DFT results

Calculations on antipolar orthorhombic (Pbca) HfO2 with Sc on 3.12% of the cation sites and Ta on 3.12% of the cation sites (stress-free, one quasi-random Hf30ScTaO64 cell) with HSE06 on r2SCAN+rVV10 geometries (remark: not checked against measurements) yield a calculated band gap (counting any defect levels) of 5.42 eV.

Calculations on a Ga atom (neighbours O at 1.81, 1.86 and 1.87 Å; nearest metal Ga at 2.88 Å; 1.53 Å from the defect) with the most spin in its sphere at an O vacancy (charge +1; the missing O was bonded to 2 Ga and 1 Zn; nearest metals Ga at 1.5 Å, Ga at 1.8 Å, Zn at 2.0 Å, In at 3.2 Å and Zn at 3.2 Å) in amorphous indium gallium zinc oxide with an atomic ratio of In:Ga:Zn = 1:1:2 with LAK on r2SCAN geometries (remark: a learned potential made the glass; the structure isn't a minimum in HSE06; this form is never the stable one in HSE06) yield a net s spin on the atom (in its PAW sphere) of 0.064 electrons, a net p spin on the atom (in its PAW sphere) of 0.102 electrons and a net d spin on the atom (in its PAW sphere) of 0.009 electrons.

With r2SCAN+rVV10//rev-vdW-DF2, we obtain for Ti(N(CH3)2)4 adsorbed on Si-terminated C54-TiSi2(111) (remark: the same calculation in rev-vdW-DF2 missed its lab check on binding energies) a harmonic free energy of adsorption at 10 Pa (200 °C) of -0.13 eV, a harmonic free energy of adsorption at 10 Pa (300 °C) of 0.24 eV and a harmonic free energy of adsorption at 10 Pa (400 °C) of 0.61 eV.

With one-shot HSE06 on r2SCAN+rVV10 orbitals and geometries, we obtain for an unsupported (111) nanosheet of 5 cation layers taken from the cubic P4̄3m polymorph of HfO₂ (at -1.5% biaxial strain, bare, held to its symmetry) (remark: not checked against measurements; keeps its phase only while its symmetry is held) a surface energy (mean of both faces, relative to the equally strained crystal) of 0.99 J/m2 and an energy relative to the bulk monoclinic (P21/c) phase without strain of 462.2 meV per cation.

With r2SCAN+rVV10, we obtain for the reaction Ga(C2H5)2* → GaH(C2H5)* + C2H4(g) (β-hydride elimination; the group's β H atom goes to the Ga atom that bore the alkyl) at the two atoms of one dimer (Si-Ga(C2H5)2 and Si-H) on otherwise H-covered Si(001)-2×1 (2.36 nm² cell) a change in the cell's outward dipole (after the step, with any gaseous product gone, from the surface before the step) of -0.13 e Å.

With rev-vdW-DF2, we obtain for the isomerization of adsorbed cyclo[CHCHCHCHCHCHCHCH] to adsorbed open-chain CHCHCHCHCHCHCHCH on the (111) surface of copper (remark: not checked against measurements) a reaction energy (each species adsorbed separately) of 1.15 eV.

Calculations on the [11̄1] step on the (110) surface of nickel monoaluminide (space group Pm3̄m) (no reconstruction, monolayer-high, from the (5 4 1̄) vicinal surface with 10.5 Å wide terraces) with DFT-PBEsol (remark: the same calculation in r2SCAN+rVV10 missed its lab check) yield a step formation energy per period of 699 meV and a step formation energy per length of 140.9 meV/Å.

With DD-PBE0 on r2SCAN+rVV10 geometries, we obtain for perovskite-phase CaTiO₃ with 1 gallium and 1 niobium co-substituted for titanium in every 8 formula units (lowest-energy configuration found, zero stress, space group P1) (remark: not checked against measurements) a calculated band gap of 3.91 eV.

With r2SCAN ΔSCF, we obtain for the C_O–Hᵢ pair in monoclinic zirconium dioxide (charge +1, on the O site with 3 Zr at 2.05 to 2.16 Å, atom: Zr with 6 O at 2.08 to 2.23 Å and 1 C at 2.20 Å, 2.2 Å from the defect) (remark: such values missed their lab check, which had only other elements) a core-level Zr 3d binding-energy shift (relative to the perfect crystal) of -0.62 eV, an initial-state part of the Zr 3d shift (relative to the perfect crystal) of -0.35 eV and a final-state (screening) part of the Zr 3d shift (relative to the perfect crystal) of -0.27 eV.

With PBE0-D3(BJ)//ωB97X-D3(BJ), we obtain for the gas-phase protolysis Rh(cod)Cp + CH3OH → Rh(CH3O)(cod) + CpH (cod: 1,5-cyclooctadiene) (remark: the same calculation in ωB97M-V missed its lab check on transition metals' reaction enthalpies) a reaction enthalpy at 298 K of 159.0 kJ/mol.

With HSE06-D3//r2SCAN+rVV10, we obtain for NH3 adsorbed on chlorinated α-Al2O3(0001), with 5.1 terminal Cl and 5.1 bridging OH per nm² (coverage 0.73 per nm², reacted: NH4 (with H from the surface, unbound)) (remark: not checked against measurements; other products may be lower) a reactive adsorption energy from the gas (negative if exothermic) of -1.72 eV.

With G0W0@PBEsol on r2SCAN+rVV10 geometries, we obtain for the perovskite modification of BaSnO₃ ((001) film at 0% biaxial strain, space group Pm-3m) (remark: not checked against measurements) a calculated band gap of 2.70 eV.